{"formula": "Cd2BiAsSe6", "sg": "P31m, trigonal", "case": "using the Cd2BiAsTe6 cell parameters", "xc": "revPBE", "calculated band gap [eV]": 0.00}
{"formula": "ordered Ba0.5Ca0.5ZrO3", "sg": "Amm2, orthorhombic", "xc": "LAK", "calculated smallest direct gap [eV]": 4.443}
{"formula": "ordered NbAs0.5P0.5", "sg": "Imm2, orthorhombic", "case": "biaxially strained by -0.8% in the (001) plane", "xc": "PBEsol", "volume [Å³ per atom]": 16.2}
{"formula": "Cu2GaAlO4", "sg": "P-3m1", "xc": "PBEsol", "shear modulus (Hill average) [GPa]": 70.59, "Young's modulus (Hill average) [GPa]": 186.6, "elastic constant C11 [GPa]": 267.9, "elastic constant C12 [GPa]": 82.53, "elastic constant C13 [GPa]": 102.6}
{"formula": "ordered PtNiGe0.5Si1.5", "sg": "Pm, monoclinic", "case": "uniaxial strain ε = -2% along [100]", "xc": "PET-OMat-S (machine-learned potential)", "energy relative to the unstrained cell [meV/atom]": 2.363, "uniaxial stress, positive in tension [GPa]": -2.710}
{"formula": "Fe4RhCo3", "sg": "P4/mmm", "case": "-3.6% biaxial strain in the (001) plane, other dimensions held", "xc": "PBEsol", "density of states within about 0.2 eV of the Fermi level [states/eV per atom]": 0.876, "spin polarisation near the Fermi level [%]": -56.65, "largest spin moment on one atom [μB]": 2.702, "energy relative to the unstrained cell [meV/atom]": 47.47, "mean in-plane stress, positive in tension [GPa]": -19.85}
{"formula": "GeI2 (germanium(II) iodide)", "case": "two-dimensional (2D) nanosheet", "xc": "revPBE", "calculated smallest direct gap [eV]": 2.574}
{"formula": "ZrTi2N3", "sg": "I4/mmm", "case": "-2% biaxial strain in the (001) plane", "xc": "PET-MAD-S 1.6 (machine-learned potential)", "energy relative to the unstrained cell [meV/atom]": 16.63, "mean in-plane stress, positive in tension [GPa]": -13.32}
{"formula": "CsAuSe", "sg": "Cmcm", "case": "+2.25% biaxial strain in the (001) plane", "xc": "GW (G0W0 from PBE)", "calculated smallest direct gap [eV]": 2.988}
{"formula": "ZrVCl6", "sg": "Fm-3m, cubic", "xc": "PBE", "remark": "not the ground state", "hole mass (harmonic mean over directions) [m_e]": 2.957, "shear modulus (Hill average) [GPa]": 22.51, "Young's modulus (Hill average) [GPa]": 57.81, "elastic constant C11 [GPa]": 109.9, "elastic constant C12 [GPa]": 11.93, "elastic constant C44 [GPa]": 12.57}
{"formula": "Ni3Ga2Sn2", "sg": "Cm", "case": "-1% uniaxial strain along [100]", "xc": "PW91", "density of states within about 0.2 eV of the Fermi level [states/eV per atom]": 0.480}
{"formula": "HfN (hafnium(III) nitride)", "sg": "F-43m, cubic", "xc": "PBE", "remark": "doubtful", "energy relative to the rocksalt structure [meV/atom]": 277.4}